Crystal & Space group & Case & Method & Remark & Result \\
\hline
In6N5P & P3m1 & Sn substituting for In (site 1 of 6), 16.7% Sn & GGA-PBE & doubtful & density of states within about 0.4 eV of the Fermi level 0.184 states/eV per atom \\
ThTiB4 & Cmmm & C substituting for B (site 2 of 3), 6.25% C & GGA-PBEsol & - & density of states within about 0.4 eV of the Fermi level 0.281 states/eV per atom \\
Pd & Fm-3m & neutral C interstitial, 27-atom cell & GGA-PBEsol & doubtful & density of states within about 0.4 eV of the Fermi level 1.384 states/eV per atom \\
Ta$_2$VC$_3$ & C2/m, monoclinic & Pb substitutional on Ta, substituted fraction x = 1/10 & LDA & - & density of states within about 0.4 eV of the Fermi level 0.379 states/eV per atom \\
HfZr$_2$N$_3$ & P-3m1, trigonal & neutral N vacancy (next to 3 Hf and 3 Zr), 24 atoms/cell & GGA-PBEsol & - & density of states within about 0.4 eV of the Fermi level 0.350 states/eV per atom \\
SnGe & F-43m & - & r²SCAN & - & density of states within about 0.4 eV of the Fermi level 0.046 states/eV per atom \\
TiVP$_2$Te$_6$ & C2, monoclinic & - & rVV10 & - & density of states within about 0.4 eV of the Fermi level 0.580 states/eV per atom; spin polarisation near the Fermi level 14.70 %; largest spin moment on one atom 1.886 μB \\
HfZr$_2$S$_2$Se$_2$Te$_2$ & C2, monoclinic & Ta substitutional on Zr (site 1 of 2), substituted fraction x = 1/6 & optB88-vdW & - & density of states within about 0.4 eV of the Fermi level 0.277 states/eV per atom \\
PtSSe & P3m1, trigonal & Sn substitutional on Pt, substituted fraction x = 1/9 & GGA-PBEsol & - & density of states within about 0.4 eV of the Fermi level 0.148 states/eV per atom \\
Hf$_4$CN$_3$ & Pm-3m, cubic & neutral Hf vacancy (next to 6 N), 32 atoms/cell & r²SCAN & - & density of states within about 0.4 eV of the Fermi level 0.212 states/eV per atom \\
WMoGe$_2$Si$_2$ & P4mm, tetragonal & Nb substitutional on W, substituted fraction x = 1/4 & GGA-PBE & - & density of states within about 0.4 eV of the Fermi level 0.242 states/eV per atom \\
WGeSi & I4mm, tetragonal & vanadium substitutional on W, 20% V doping & GGA-PBE & - & density of states within about 0.4 eV of the Fermi level 0.258 states/eV per atom \\
Ir$_2$P (diiridium phosphide) & Fm-3m, cubic & As substitutional on P, substituted fraction x = 1/8 & GGA-PBE & - & density of states within about 0.4 eV of the Fermi level 0.356 states/eV per atom \\
PbSi$_5$Ge$_6$ & P3m1, trigonal & Bi substitutional on Ge (site 2 of 6), substituted fraction x = 1/18 & LAK & - & density of states within about 0.4 eV of the Fermi level 0.177 states/eV per atom \\
CoNi$_2$Si$_6$ & P-3m1, trigonal & - & GGA-PBE & - & density of states within about 0.4 eV of the Fermi level 0.203 states/eV per atom \\
IrNiSi$_2$ & Pmn2$_1$, orthorhombic & Pt substitutional on Ni, 25% Pt doping & r²SCAN & - & density of states within about 0.4 eV of the Fermi level 0.185 states/eV per atom \\